First-principles data

r2SCAN+rVV10 run on hydroxylated m-HfO₂(001) at a bridging OH coverage of 7.6 nm⁻², surface O atom (bonded to 2 Hf, and to C of the adsorbate; 0.1 Å below the adsorbate-free surface's top heavy atom) beside reacted hexafluorobutadiene (turned into C4HF6 (with H from the slab, on Hf and O)), at a coverage of 0.95/nm² (remark: other products may be lower) finished: smallest bond length d(O–Hf) = 2.17 Å, longest O–Hf bond = 2.26 Å, substrate–adsorbate bond distance d(O–C) = 1.34 Å